{"compound": "amorphous 4:1:1 indium-gallium-zinc oxide", "system": "In atom (bonded to 5 O and 1 H; to 6 O without the defect; 2.01 Å from the defect) at interstitial H (charge -1; as H on metal; nearest metals In at 1.8 Å, In at 2.0 Å, In at 2.9 Å, In at 3.0 Å and Ga at 3.0 Å)", "method": "r²SCAN", "remark": "not checked against measurements; a learned potential made the glass; usually not the lowest form at this charge; without the cell's charged background, about 0.2 eV higher per unit of positive charge; with the core hole its sign may differ", "initial-state In 1s binding-energy shift (relative to its element's mean in the defect-free film) [eV]": 0.09, "initial-state In 1s binding-energy shift (relative to the same atom without the defect) [eV]": 0.04}
{"compound": "ordered Hf0.5Zr0.5O2", "space_group": "Cmmm", "system": "interstitial Cu atom (Cu_i)", "method": "r²SCAN", "remark": "the spin is unsure; a lower state may be missing", "unpaired electrons (charge +2)": 1, "unpaired electrons (charge +1)": 0.0, "local moment on the Cu atom (charge +2, in its PAW sphere) [μB]": 0.60}
{"compound": "Pd2Al3", "space_group": "P-3m1", "system": "randomly placed Al atoms on Pd sites, mean over directions with stationary atoms, defect-to-lattice-site ratio 6.0:100, or 15% of the palladium positions", "method": "LDA + Kubo-Greenwood on PBEsol geometries", "remark": "not checked against measurements", "residual resistivity [μΩ cm]": 45.9, "residual resistivity per defect concentration [μΩ cm per % of sites]": 7.6}
{"compound": "4H-SiC", "system": "Re-on-Si substitution (Re_Si), Si(h) site, total magnetization 1 μ_B (q = 0) and 0 μ_B (q = -1)", "method": "HISS", "remark": "such values missed their lab check", "vertical emission energy if radiative (electron capture at charge 0) [eV]": 0.39, "vertical photoionization energy (electron release from charge -1) [eV]": 0.91, "vertical emission energy if radiative (hole capture at charge -1) [eV]": 2.77, "vertical photoionization energy (hole release from charge 0) [eV]": 3.30}
{"compound": "dried amorphous SiO2, with strained, exposed Si and 1.4 free OH per nm²", "system": "O atom (bonded to H and O, and to Si of the surface; donating an H bond to O) of intact adsorbed H2O2, coverage 0.69 per nm²", "method": "r2SCAN+rVV10", "remark": "one small patch, and a learned potential made the glass; the surface is metastable, as it has a lower form", "bond length O-H [Å]": 1.01, "bond length O-O [Å]": 1.46, "bond length O-Si (to the surface) [Å]": 1.82, "hydrogen-bond length from H to its acceptor (donated to O) [Å]": 1.62, "height above the adsorbate-free surface's top heavy atom [Å]": 0.2}
{"compound": "amorphous HfO2 with 6.7 OH per nm²", "system": "reaction O-H* + MoOF4 → O-MoF4(OH)*, 1.19 nm² cell", "method": "r2SCAN+rVV10", "remark": "one patch of a glass that a learned potential made; other bonds change too", "length of the new H-O bond in the product [Å]": 0.97, "length of the new Mo-O bond in the product [Å]": 1.74}
{"compound": "gaseous AlMe2(NMe3)", "system": "name: dimethyl(trimethylamine)aluminium", "method": "binary-encounter-Bethe (BEB) theory on Hartree-Fock orbitals with an ωB97M-V threshold", "remark": "not checked against measurements", "total electron-impact ionization cross section at 8 eV [Å²]": 1.18, "total electron-impact ionization cross section at 10 eV [Å²]": 1.90, "total electron-impact ionization cross section at 12 eV [Å²]": 2.76, "total electron-impact ionization cross section at 15 eV [Å²]": 4.44, "total electron-impact ionization cross section at 20 eV [Å²]": 8.63, "total electron-impact ionization cross section at 30 eV [Å²]": 14.7}
{"compound": "gas-phase reaction Hf(CH3O)3Cp + SiH(OSiH3)3 → Hf(Si(OSiH3)3)(CH3O)2Cp + CH3OH", "system": "second reactant: a molecular model of a hydride; surface modeled: silica", "method": "transition-state theory with Eckart tunneling on ωB97M-V//ωB97X-D3(BJ)", "remark": "not checked against measurements", "log10 of the reaction probability per collision (100 °C, high-pressure limit)": -28.8, "log10 of the reaction probability per collision (200 °C, high-pressure limit)": -24.3, "log10 of the reaction probability per collision (300 °C, high-pressure limit)": -21.3, "log10 of the reaction probability per collision (400 °C, high-pressure limit)": -19.2}
{"compound": "Rh self-diffusion along the coincidence interface of Rh(111) with Ti-terminated TiN(111)", "system": "coincidence-site match of 16:13 surface cells, θ = 13.9°, TiN strain -0.4%, -0.4%", "method": "GGA-PBEsol", "remark": "the same calculation in r2SCAN missed its lab check; an idealized interface", "formation energy of the Rh vacancy [eV]": 1.48, "formation energy of the Rh self-interstitial [eV]": 4.81}
{"compound": "HfI4 adsorbed on Co(0001), with a full layer of H in fcc hollows", "system": "coverage 1.19 per nm², intact", "method": "vdW-DF2", "remark": "not checked against measurements", "adsorption energy (negative if bound) [eV]": -0.60}
{"compound": "a-Si3N4 slab terminated by NH2 (4.3 nm⁻²) and NH (4.3 nm⁻²)", "system": "reaction N-H* + MoCl5 → N-MoCl4* + HCl at a full inhibitor layer of octylphosphonic acid (bound by OctPO3H2 + NH2* → PC8H18O3* + NH3; 4.3 per nm²), less one molecule per cell,, lateral cell area: 1.16 nm²", "method": "optB88-vdW//r2SCAN+rVV10", "remark": "not checked against measurements; its edge-sharing tetrahedra may be unusually reactive; one patch of a glass that a learned potential made; the reference layer relaxed to a lower form; the slab has a lower form", "reaction energy (from the separated reactants to the separated products) [eV]": 2.11}
{"compound": "CF2 on the Si(100)-(2×1):H surface, one H on every dimer atom", "system": "coverage 0.85 per nm², reacted: CHF2 (with H from the surface, on Si)", "method": "HSE06-D3//r2SCAN+rVV10", "remark": "not checked against measurements; other products may be lower", "reactive adsorption energy from the gas (negative if exothermic) [eV]": -2.76}
{"compound": "a shorted capacitor of wurtzite Al0.67Sc0.33N (0001) between Ta-ended TaN(111) electrodes", "system": "8 cation planes thick, ordered alloy with zigzag chains of the rarer cation, rock-salt TaN strained to fit the film, abrupt single-domain model", "method": "TASK on r2SCAN+rVV10 geometries", "remark": "the same calculation in HSE06 missed its lab check; the electrode is strained by up to 5.4%; a band edge is near the Fermi level in r2SCAN+rVV10, so carriers may spill into the film", "electron barrier (interface that the polarization points away from) [eV]": 1.07, "electron barrier (interface that the polarization points toward) [eV]": 0.31, "hole barrier (interface that the polarization points away from) [eV]": 2.65, "hole barrier (interface that the polarization points toward) [eV]": 3.41}
{"compound": "bare α-Fe2O3(01-12)", "system": "reaction Fe(acac)* + Hacac(g) → Fe(acac)2* + H* (on O) at a top Fe atom (originally bonded to 5 O), 1.35 nm² cell", "method": "RPBE//r2SCAN+rVV10", "remark": "not checked against measurements; a state may be metastable; crowded by its periodic images", "reaction energy of the ligand's uptake [eV]": 0.90}
{"compound": "La–W pair (neutral atoms, isolated)", "system": "lowest-energy electronic solution found, head-on encounter, energy as E_CM", "method": "scalar-relativistic ωB97M-V", "remark": "not checked against measurements", "distance of closest approach (at 1000 eV) [Å]": 0.758, "distance of closest approach (at 3000 eV) [Å]": 0.560}
{"compound": "bare (111) face of CoSi2 whose outermost trilayer is Si–Co–Si", "system": "etch step HF(g) → F (on 1 Si) + H (on 1 Co and 1 Si) (HF breaking its H-F bond), lateral cell area of 1.10 nm²", "method": "transition-state theory on r2SCAN+rVV10", "remark": "not checked against measurements", "log10 of the rate of crossing the barrier in s⁻¹ (from the gas at 1 Torr, per free site, 25 °C)": 4.3, "log10 of the rate of crossing the barrier in s⁻¹ (from the gas at 1 Torr, per free site, 250 °C)": 3.7, "log10 of the rate of crossing the barrier in s⁻¹ (from the gas at 1 Torr, per free site, 600 °C)": 3.6, "log10 of the rate constant of crossing the barrier in s⁻¹ (from the adsorbed state, 25 °C)": 9.4, "log10 of the rate constant of crossing the barrier in s⁻¹ (from the adsorbed state, 250 °C)": 10.3}
{"compound": "H-transfer step from adsorbed CH2CHCHC to the Ru(10-11) surface, CH2CHCHC* → CHCHCHC* + H*", "method": "optB88-vdW//rev-vdW-DF2", "remark": "not checked against measurements", "reaction energy (each species adsorbed separately) [eV]": -0.34}
{"compound": "Ca2Pt2In", "space_group": "C2/c", "system": "r2SCAN structure, axes b < c < a", "method": "r²SCAN", "product ρλ of resistivity and mean free path (constant mean free path, from the conductivity's mean over directions) [×10⁻¹⁶ Ω m²]": 32.2}
{"compound": "a-InGaZnO4 model prepared by cooling at 3 K/ps", "system": "O atom (bonded to 1 In, 1 Ga and 2 Zn; 3.79 Å from the defect) at an O vacancy (charge +2; the missing O was bonded to 1 In, 1 Ga and 2 Zn; nearest metals Zn at 2.1 Å, Zn at 2.3 Å, In at 2.5 Å, Zn at 3.0 Å and Ga at 3.1 Å)", "method": "r²SCAN", "remark": "not checked against measurements; a learned potential made the glass; includes a lasting rearrangement of the glass; without the cell's charged background, about 0.2 eV higher per unit of positive charge; with the core hole its sign may differ", "initial-state O 1s binding-energy shift (relative to its element's mean in the defect-free film) [eV]": 0.11, "initial-state O 1s binding-energy shift (relative to the same atom without the defect) [eV]": -0.35}
{"compound": "gaseous triisopropoxyborane (B(OiPr)3)", "system": "C atom (bonded to 3 H and C; one of 6 alike), one molecule in free space", "method": "r2SCAN+rVV10", "bond length C-H [Å]": 1.09, "bond length C-C [Å]": 1.52}
{"compound": "V_N near the Si3N4/Si(001) interface", "system": "depth 2.4 Å from interface 1 into amorphous Si3N4, site bonded to 3 Si, E_F at VBM(Si), relative to gas-phase N2 molecules", "method": "HISS", "remark": "one site in one model; not checked against measurements", "formation energy (charge 0) [eV]": 4.79, "formation energy (charge -1) [eV]": 5.27}
{"compound": "NH adsorbed on bare Rh(111)", "system": "coverage 1.01 per nm², intact", "method": "RPBE", "remark": "the same calculation in r2SCAN+rVV10 missed its lab check", "adsorption energy (negative if bound) [eV]": -4.13}
{"compound": "gas-phase ion-pair formation e⁻ + Mo(CO)5(PMe3) → Mo(CO)5⁻ + PMe3⁺ + e⁻", "method": "B2GP-PLYP-D3(BJ)//ωB97X-D3(BJ)", "remark": "not checked against measurements", "thermochemical threshold energy at 0 K [eV]": 7.98}
{"compound": "amorphous 2:1:2 indium-gallium-zinc oxide", "system": "O atom (bonded to 2 Ga and 1 Zn; 2.86 Å from the defect) at an O vacancy holding one H (charge -1; as H on metal; the missing O was bonded to 1 In, 1 Ga and 2 Zn; nearest metals Ga at 1.5 Å, In at 1.9 Å, Zn at 2.2 Å, In at 3.0 Å and In at 3.6 Å)", "method": "r²SCAN", "remark": "not checked against measurements; a learned potential made the glass; metals trap two of the electrons, and in HSE06 such forms are almost never as stable as charge +1; without the cell's charged background, about 0.2 eV higher per unit of positive charge; with the core hole its sign may differ", "initial-state O 1s binding-energy shift (relative to its element's mean in the defect-free film) [eV]": 0.43, "initial-state O 1s binding-energy shift (relative to the same atom without the defect) [eV]": 0.01}